1. InLa2Ni2Pd5 in P4/mbm: r2SCAN meta-GGA reflectance at 450 nm 52 %, reflectance at 550 nm 53 %, reflectance at 633 nm 57 %, reflectance at 650 nm 57 %
2. Ag2Sr4Zn in R-3m: r2SCAN meta-GGA ρλ figure of merit along the worst transport axis 21.3 ×10⁻¹⁶ Ω m²
3. As2La3Se in P-3m1: r2SCAN+rVV10 interband contribution to ε2 at 0.5 eV 2.3, interband contribution to ε2 at 0.75 eV 0.51, interband contribution to ε2 at 1 eV 0.20, interband contribution to ε2 at 1.25 eV 0.12, interband contribution to ε2 at 1.5 eV 0.09, interband contribution to ε2 at 2 eV 3.6
4. C3H4FeO5 in Pc: r2SCAN+U+rVV10 bulk modulus B0 24 GPa
5. C2InSc4Si in P-6m2: r2SCAN meta-GGA stiffness coefficient c11 198 GPa, stiffness coefficient c12 62.2 GPa, stiffness coefficient c13 37.9 GPa, stiffness coefficient c33 217 GPa, stiffness coefficient c44 53.4 GPa
6. calcium manganate in Imma: r2SCAN+U electric field gradient (EFG) Vzz at calcium nuclei -2.17 ×10²¹ V/m², EFG asymmetry parameter η at the Ca site 0.43, magnitude of e²qQ/h at the Ca site 2.14 MHz, highest nuclear quadrupole resonance frequency of calcium 0.449 MHz, electric field gradient (EFG) Vzz at manganese nuclei -0.32 ×10²¹ V/m², EFG asymmetry parameter η at the Mn site 0.57
7. Sc4Se3Zn in Cmmm: r2SCAN meta-GGA Zn 3d projected DOS at the Fermi level (states/eV per Zn atom) 0.011, Sc 3d projected DOS at the Fermi level (states/eV per Sc atom) 0.52, Se 4p projected DOS at the Fermi level (states/eV per Se atom) 0.052
8. SrCaZnAsP in Cmc21: HSE06 hybrid DFT calculated smallest direct gap 1.66 eV, calculated energy gap including spin-orbit interaction 1.42 eV
9. MnPd5Au2 in I4/mmm: r2SCAN meta-GGA density of states at the Fermi energy 0.58 per eV per atom
10. AlCuN2Ti4 in P-6m2: r2SCAN meta-GGA Drude plasma frequency 3.11 eV, rms Fermi velocity ⟨v_F²⟩^(1/2) 2.87 ×10⁵ m/s, λ × ρ0 16.2 ×10⁻¹⁶ Ω m², smallest principal plasma frequency 2.15 eV, maximum plasma energy ħω_p 3.49 eV, resistivity scaling figure of merit ρλ for the best axis 13.9 ×10⁻¹⁶ Ω m²
11. Br2FrNa in P4/nmm: r2SCAN+rVV10 shifted to the HSE06 gap zero-frequency electronic refractive index 1.67, electronic part of the relative permittivity (εel) 2.78, refractive index at 589 nm 1.69, long-wavelength Δn 0.004, double refraction for 589 nm light 0.005, constringence 36
12. BaPd3 in R-3m: r2SCAN meta-GGA stiffness coefficient c11 129 GPa, stiffness coefficient c12 76.8 GPa, stiffness coefficient c13 70.5 GPa, stiffness coefficient c33 144 GPa, stiffness coefficient c44 33.3 GPa, stiffness coefficient c14 8.2 GPa
13. Ag2AlZn in Cm: r2SCAN meta-GGA Re(ε) at 633 nm -10, imaginary part of the dielectric function at 633 nm 24
14. Na3Pr2Se6Tm in C2/m: HSE06 hybrid DFT (remark: 4f levels left out) calculated smallest direct gap 2.93 eV
15. Ru5PtAl6 in Immm: r2SCAN meta-GGA calculated band-gap energy 0.00 eV
16. PdPt4Y in P-6m2: r2SCAN meta-GGA unscreened Drude plasma energy 5.02 eV, minimum principal-axis bare plasma energy ħω_p,min 4.52 eV, LSPR quality factor −ε′/ε″ (λ = 633 nm) 0.42, solar energy absorption of an opaque layer 33 %, luminous transmittance T_lum for a 10 nm thin film 21 %, width of the photon-energy range with hyperbolic dispersion 0.00 eV